Computed values

At the r²SCAN level, ordered LaPtSi0.5Ge1.5 (space group Amm2) shows a mass density of 9.104 g/cc, an average nearest-neighbor distance ⟨d_NN⟩ of 2.666 Å, a unit-cell edge length a of 4.386 Å, a b-axis lattice constant of 4.431 Å, a c of 17.16 Å and an average distance from Ge to its 3 nearest neighbors of 2.521 Å.